Simulation summary

Calculations on the reaction MoO2Cl2 → MoO2Cl* + Cl* on clean (111) surface of rhodium (0.99 nm² periodic slab model) with optB88-vdW//r2SCAN+rVV10 (remark: not checked against measurements; its electronic state is in doubt; r2SCAN+rVV10's magnetism here may be an artefact) yield an adsorbed-product state energy with respect to the isolated reactants (with annealing of the surface) of -2.56 eV.
Calculations on the reaction Mo(MeCp)(CO)(NO)* + H2 → MoH(CO)(NO)* + MeCpH on AlN(0001), with NH2 on three in four of the top Al atoms and NH3 on the rest, carrying the product of Mo(MeCp)(CO)2(NO) → Mo(MeCp)(CO)(NO)* + CO (1.00 nm² cell) with HSE06-D3(BJ)//r2SCAN+rVV10 (remark: not checked against measurements; other bonds change too; the polar slab has an unscreened field; the reference surface relaxed to a lower form) yield a reaction energy before product desorption, relative to the separated reactants of 1.07 eV and a by-product desorption energy of 0.45 eV.
Calculations on the reaction HfCl4 → HfCl3* + Cl* at a full inhibitor layer of 1,3-diisopropylimidazol-2-ylidene (bound by IiPr → IiPr*; 1.3 per nm²) on clean (111) surface of copper (1.48 nm² periodic slab model) with rev-vdW-DF2//r2SCAN+rVV10 (remark: not checked against measurements) yield a reaction energy before product desorption, relative to the separated reactants of -0.61 eV.
With r2SCAN+rVV10, we obtain for the reaction O-[C6H11]* + MoCl5 → O-MoCl4* + [C6H11]Cl at a full inhibitor layer of 3-hexyne (bound by hexyne + H* → C6H11*; 2.7 per nm²), less one molecule per cell, on amorphous WO3 with 4.1 OH per nm² (a model of tungsten's native oxide) (1.46 nm² cell) (remark: not checked against measurements; may be too low, as electrons probably enter the slab's coarsely sampled conduction band; one patch of a glass that a learned potential made; other bonds change too) a reaction energy before product desorption, relative to the separated reactants of -0.31 eV and an overall reaction energy, separated reactants to separated products of -0.24 eV.
Calculations on the reaction Hf(OtBu)4 → Hf(OtBu)3* + OtBu* (Hf(OtBu)4 = tetrakis(tert-butoxo)hafnium) on bare amorphous Al2O3 surface (1.11 nm² periodic slab model) with HSE06-D3(BJ)//r2SCAN+rVV10 (remark: not checked against measurements; one patch of a glass that a learned potential made) yield a reaction energy before product desorption, relative to the separated reactants of -4.97 eV.
Calculations on the reaction [C2H2N3]* + HfCp(NMe2)3 → NMe2* + [C2H2N3]Hf(C5H5)(NMe2)2* (HfCp(NMe2)3 = (cyclopentadienyl)tris(dimethylamido)hafnium) at a full inhibitor layer of 1,2,4-triazole (bound by triazole + OH* → C2H2N3* + H2O; 4.2 per nm²) on amorphous HfO2 with 6.7 OH per 100 Å² of surface (1.19 nm² periodic slab model) with r2SCAN+rVV10 (remark: not checked against measurements; one patch of a glass that a learned potential made) yield a reaction energy before product desorption, relative to the separated reactants of -0.53 eV.
Calculations on the reaction MoO2Cl2 → MoOCl2* + O* at a full inhibitor layer of aniline (bound by aniline → C6H6N* + ½ H2; 3.3 per nm²) on clean (10-10) surface of ruthenium (0.92 nm² periodic slab model) with r2SCAN+rVV10 (remark: not checked against measurements; r2SCAN+rVV10's magnetism here may be an artefact; the inhibitors move aside, over an unknown barrier) yield a reaction energy before product desorption, relative to the separated reactants of -1.46 eV.
Calculations on the reaction N-H* + MoO2Cl2 → N-MoO2Cl* + HCl on θ-TaN(0001) (full NH layer at the lattice positions of the next N) (0.89 nm² periodic slab model) with optB88-vdW//r2SCAN+rVV10 (remark: not checked against measurements; a structure isn't fully relaxed; its electronic state is in doubt) yield a reaction energy before product desorption, relative to the separated reactants of -1.26 eV, an overall reaction energy, separated reactants to separated products of -0.91 eV and a by-product desorption energy of 0.35 eV.
With r2SCAN+rVV10, we obtain for the reaction MoCl5 → MoCl4* + Cl* at a full inhibitor layer of (3-aminopropyl)triethoxysilane (bound by APTES → SiC7H18NO2* + C2H5O*; 1.3 per nm²), less one molecule per cell, on clean (110) surface of tungsten (1.48 nm² periodic slab model) (remark: not checked against measurements; other bonds change too) a reaction energy before product desorption, relative to the separated reactants of -7.56 eV.
With HSE06-D3(BJ)//r2SCAN+rVV10, we obtain for the reaction [C4H9S]* + MoO2Cl2 → Cl* + [C4H9S]MoO2Cl* at a full inhibitor layer of butanethiol (bound by BuSH + OH* → C4H9S* + H2O; 3.0 per nm²) on hydroxylated monoclinic ZrO2(-111), with 4.5 bridging OH per nm² (1.33 nm² cell) (remark: not checked against measurements) an overall reaction energy, separated reactants to separated products of 0.17 eV.
With optB88-vdW//r2SCAN+rVV10, we obtain for the reaction N-H* + Hf(MeCp)2Me(OMe) → N-Hf(MeCp)2Me* + MeOH (Hf(MeCp)2Me(OMe) = methoxo(methyl)bis(methylcyclopentadienyl)hafnium) on NH2-terminated α-cristobalite SiO2(101) (4.9 NH2/nm²) (1.63 nm² periodic slab model) (remark: not checked against measurements; the gaseous product is hardly bound there; the slab has a lower form; the surface is metastable, as it has a lower form) a reaction energy before product desorption, relative to the separated reactants of 0.09 eV.
Calculations on the reaction Ru(EtCp)(NC4H4) → C11H12NRu* + H* (by C-H scission, on the surface's metal atoms; Ru(EtCp)(NC4H4) = (ethylcyclopentadienyl)(pyrrolyl)ruthenium) at a full inhibitor layer of bis(dimethylamino)dimethylsilane (bound by SiMe2(NMe2)2 → SiC4H12N* + C2H6N*; 1.1 per nm²), less one molecule per cell, on bare TiN(100) slab (1.78 nm² periodic slab model) with r2SCAN+rVV10 (remark: not checked against measurements; its electronic state is in doubt) yield a reaction energy before product desorption, relative to the separated reactants of -2.53 eV.
Calculations on the reaction O-H* + RuCp2 → O-Ru(C5H5)* + CpH (RuCp2 = bis(cyclopentadienyl)ruthenium) on Si(100)-(2×1) surface with one OH and one H per dimer and all OH groups aligned on one side of the row (1.18 nm² periodic slab model) with HSE06-D3(BJ)//r2SCAN+rVV10 (remark: not checked against measurements) yield a reaction energy before product desorption, relative to the separated reactants of 0.68 eV, an overall reaction energy, separated reactants to separated products of 2.26 eV, an annealed-surface reaction energy, separated reactants to separated products of 1.78 eV and a by-product desorption energy of 1.58 eV.
With optB88-vdW//r2SCAN+rVV10, we obtain for the reaction Ru(EtCp)* + H2 → RuH* + EtCpH on β-Si3N4(0001) with 6.0 OH and 6.0 NH per nm², carrying the product of O-H* + Ru(EtCp)(dmpd) → O-Ru(EtCp)* + Hdmpd (1.50 nm² periodic slab model) (remark: not checked against measurements; the reference surface relaxed to a lower form; the slab has a lower form) a reaction energy before product desorption, relative to the separated reactants of 0.16 eV.
Calculations on the reaction C2H5O* → C2H5* + O* at a full inhibitor layer of ethanol (bound by EtOH → C2H5O* + ½ H2; 5.4 per nm²) on clean (0001) surface of cobalt (1.47 nm² periodic slab model) with r2SCAN+rVV10 (remark: this method missed its lab check on layers' densities and losses; the products may lie far above their lowest places) yield a reaction energy to the adsorbed products of 0.30 eV.
Calculations on the reaction O-H* + RuCp2 → O-Ru(C5H5)* + CpH (RuCp2 = bis(cyclopentadienyl)ruthenium) on 4H-SiC(0001) with each outermost Si atom capped by a single OH (0.98 nm² periodic slab model) with rev-vdW-DF2//r2SCAN+rVV10 (remark: not checked against measurements; on the hexagonally stacked one of this polytype's two terraces) yield a reaction energy before product desorption, relative to the separated reactants of 1.28 eV, an overall reaction energy, separated reactants to separated products of 1.62 eV and a by-product desorption energy of 0.33 eV.
Calculations on the reaction HfCl4 → HfCl3* + Cl* at a full inhibitor layer of aniline (bound by aniline + OH* → C6H6N* + H2O; 3.3 per nm²) on hexagonal La2O3(0001) surface with a hydroxyl density of 10.0 OH/nm² (1.20 nm² periodic slab model) with r2SCAN+rVV10 (remark: not checked against measurements; a surface atom is drawn up, over an unknown barrier; other bonds change too; the slab has a lower form; the surface has many forms, and lower ones may exist) yield a reaction energy before product desorption, relative to the separated reactants of -1.12 eV.
With rev-vdW-DF2//r2SCAN+rVV10, we obtain for the reaction Mo(CO)6 → Mo(CO)5* + CO* at a full inhibitor layer of N,N-dimethylaniline (bound by PhNMe2 → C8H10N* + ½ H2; 2.0 per nm²), less one molecule per cell, on clean (110) surface of molybdenum (1.54 nm² periodic slab model) (remark: not checked against measurements) a reaction energy before product desorption, relative to the separated reactants of -5.17 eV.
Calculations on the reaction Mo(CO)6 → Mo(CO)5* + CO on GaN(0001), with OH on three in four of the top Ga atoms and H2O on the rest (1.05 nm² cell) with rev-vdW-DF2//r2SCAN+rVV10 (remark: not checked against measurements; the polar slab has an unscreened field; the slab has a lower form) yield a reaction energy before product desorption, relative to the separated reactants of 0.53 eV, an overall reaction energy, separated reactants to separated products of 0.70 eV and a by-product desorption energy of 0.17 eV.
Calculations on the reaction O-[C4H12NSi]* + Hf(NMe2)4 → O-Hf(NMe2)3* + [C4H12NSi]NMe2 (Hf(NMe2)4 = tetrakis(dimethylamido)hafnium) at a full inhibitor layer of bis(dimethylamino)dimethylsilane (bound by SiMe2(NMe2)2 + H* → SiC4H12N* + C2H7N; 2.0 per nm²) on amorphous MoO3 slab with a surface OH density of 4.1 per nm², modeling the native oxide on molybdenum (1.46 nm² periodic slab model) with r2SCAN+rVV10 (remark: not checked against measurements; one patch of a glass that a learned potential made) yield an overall reaction energy, separated reactants to separated products of -0.14 eV.
Calculations on the reaction Hf(NMe2)4 → Hf(NMe2)3* + NMe2* (Hf(NMe2)4 = tetrakis(dimethylamido)hafnium) at a full inhibitor layer of (dimethylamino)trimethylsilane (bound by SiMe3(NMe2) + H* → SiC3H9* + C2H7N; 2.8 per nm²), less one molecule per cell, on hydroxylated wurtzite ZnO(0001), with 5.6 bridging OH per nm² (1.44 nm² cell) with rev-vdW-DF2//r2SCAN+rVV10 (remark: not checked against measurements; a surface atom is drawn up, over an unknown barrier; other bonds change too; the polar slab has an unscreened field) yield a reaction energy before product desorption, relative to the separated reactants of -1.51 eV.
With r2SCAN+rVV10, we obtain for the reaction MoCl5 → MoCl4* + Cl* at a full inhibitor layer of pyridine (bound by pyridine → C5H4N* + ½ H2; 4.2 per nm²) on clean (111) surface of platinum (1.67 nm² periodic slab model) (remark: not checked against measurements; a product has no bond to the surface, and might desorb) a reaction energy before product desorption, relative to the separated reactants of -1.50 eV.
Calculations on the reaction O-H* + MoCl5 → O-MoCl4* + HCl at a full inhibitor layer of butanethiol (bound by BuSH + OH* → C4H9S* + H2O; 3.1 per nm²), less one molecule per cell, on amorphous Ta2O5 with 4.7 OH per 100 Å² of surface (1.27 nm² periodic slab model) with HSE06-D3(BJ)//r2SCAN+rVV10 (remark: not checked against measurements; one patch of a glass that a learned potential made; the slab has a lower form) yield an overall reaction energy, separated reactants to separated products of -1.11 eV.